First-principles data

1. Li2Cu2In (space group P41212): DFT (r2SCAN) volumetric mass density 6.01 g/cc, signed distance to the hull of all other phases (positive above) 152 meV per atom, E_coh 2.73 eV per atom, electronic density of states at the Fermi level N(EF) 0.38 per eV per atom
2. PbAuCa (space group Pnma, no. 62): DFT (r2SCAN) volumetric mass density 9.71 g/cc, signed distance to the hull of all other phases (positive above) -20 meV per atom, E_coh 3.44 eV per atom, electronic density of states at the Fermi level N(EF) 0.32 per eV per atom
3. Pd2BaSb2 (space group I4/mmm, no. 139): DFT (PBE) volumetric mass density 7.74 g/cc, signed distance to the hull of all other phases (positive above) 19 meV per atom, E_coh 3.72 eV per atom, electronic density of states at the Fermi level N(EF) 0.41 per eV per atom
4. NiCo2Fe (space group Pm-3m, no. 221): DFT (r2SCAN) volumetric mass density 8.68 g/cc, signed distance to the hull of all other phases (positive above) 92 meV per atom, E_coh 4.72 eV per atom, electronic density of states at the Fermi level N(EF) 0.72 per eV per atom
5. MnFeF6 (space group C2/c): DFT (r2SCAN) volumetric mass density 2.72 g/cc, signed distance to the hull of all other phases (positive above) 45 meV per atom, E_coh 4.33 eV per atom
6. NiMo4Hf9 (space group P63/mmc, no. 194): DFT (r2SCAN) volumetric mass density 12.43 g/cc, signed distance to the hull of all other phases (positive above) -39 meV per atom, E_coh 6.21 eV per atom, electronic density of states at the Fermi level N(EF) 0.86 per eV per atom
7. NaVO2 (space group R-3m): r2SCAN+rVV10 volumetric mass density 4.32 g/cc, signed distance to the hull of all other phases (positive above) -61 meV per atom, E_coh 5.39 eV per atom
8. ThPtGe (space group F-43m): DFT (r2SCAN) volumetric mass density 11.43 g/cc, signed distance to the hull of all other phases (positive above) 122 meV per atom, E_coh 6.25 eV per atom
9. Au13Na5 (space group R3m, no. 160): DFT (r2SCAN) volumetric mass density 12.02 g/cc, signed distance to the hull of all other phases (positive above) 34 meV per atom, E_coh 3.06 eV per atom, electronic density of states at the Fermi level N(EF) 0.25 per eV per atom
10. IrOsMo (space group P21/m, no. 11): DFT (r2SCAN) volumetric mass density 18.27 g/cc, signed distance to the hull of all other phases (positive above) -12 meV per atom, electronic density of states at the Fermi level N(EF) 0.58 per eV per atom
11. Cd(OH)2 (space group Pmn21): DFT (r2SCAN) volumetric mass density 4.95 g/cc, signed distance to the hull of all other phases (positive above) 23 meV per atom, E_coh 3.42 eV per atom; vs measured: Cd(OH)2 (P-3m1): density = 4.79 g/cm³ (given as specific gravity)
12. LuPbRbF6 (space group P-1, no. 2), NM calculation: DFT (PBE) volumetric mass density 6.61 g/cc, E_coh 4.83 eV per atom
13. Mn7O8 (space group Fm-3m): r2SCAN+U volumetric mass density 5.01 g/cc, signed distance to the hull of all other phases (positive above) 37 meV per atom
14. Cs4HfSe4 (space group P-421c): DFT (PBE) volumetric mass density 4.21 g/cc, signed distance to the hull of all other phases (positive above) -22 meV per atom, E_coh 3.51 eV per atom
15. cubic Cu2S: DFT (PBE) volumetric mass density 6.09 g/cc, signed distance to the hull of all other phases (positive above) 106 meV per atom, E_coh 3.41 eV per atom, electronic density of states at the Fermi level N(EF) 0.02 per eV per atom; vs measured: density = 5.6 g/cm³ (β, cubic CaF2 type); Cu2S (phase not stated): cohesive energy = 3.55 eV per atom (heats of formation)
16. Sc2Fe3Ir (space group R-3m): DFT (r2SCAN) volumetric mass density 8.15 g/cc, signed distance to the hull of all other phases (positive above) -20 meV per atom, E_coh 5.34 eV per atom, electronic density of states at the Fermi level N(EF) 0.38 per eV per atom
17. HfBeO3 (space group R-3c, no. 167): DFT (PBE) volumetric mass density 7.32 g/cc, signed distance to the hull of all other phases (positive above) 116 meV per atom, E_coh 6.96 eV per atom
18. Th2ScPS4 (space group Pmc21, no. 26): DFT (r2SCAN) volumetric mass density 6.27 g/cc, E_coh 5.96 eV per atom
19. CoCu3O4 (space group Pmma, no. 51): r2SCAN+U volumetric mass density 6.37 g/cc
20. Na2CsBP2 (space group I4/mmm, no. 139): r2SCAN+rVV10 volumetric mass density 2.61 g/cc, signed distance to the hull of all other phases (positive above) -11 meV per atom, E_coh 3.27 eV per atom
21. MnCu2Be (space group Fm-3m): DFT (r2SCAN) volumetric mass density 6.92 g/cc, E_coh 3.70 eV per atom, electronic density of states at the Fermi level N(EF) 0.421 per eV per atom
22. Sr2GaTaO6 (space group I4/m): DFT (r2SCAN) volumetric mass density 7.07 g/cc, signed distance to the hull of all other phases (positive above) -35 meV per atom, E_coh 6.19 eV per atom
23. MnTlKO4 (space group P-3m1, no. 164): DFT (r2SCAN) volumetric mass density 5.03 g/cc, signed distance to the hull of all other phases (positive above) 65 meV per atom, E_coh 4.03 eV per atom, electronic density of states at the Fermi level N(EF) 0.58 per eV per atom
24. GaGdH (space group Cmcm, no. 63): DFT (r2SCAN) volumetric mass density 7.73 g/cc, signed distance to the hull of all other phases (positive above) 33 meV per atom, E_coh 3.77 eV per atom, electronic density of states at the Fermi level N(EF) 0.34 per eV per atom